Computed values

When orthorhombic Ta$_3$Ti(010) surface in No. 65 (7.0 Å film) is calculated with EAM (force field), the specific surface energy is 1.81 J/m2.
We ran PBEsol on a Pt-on-Ni substitution in trigonal CoNi$_2$Si$_6$ in No. 164 (1 in 8) and found that its length of lattice vector a is 3.791 angstrom, its cell length c is 9.396 angstrom, its average of the 8 shortest interatomic distances from the doping site is 2.449 angstrom and its volume change per atom is 2.129 %.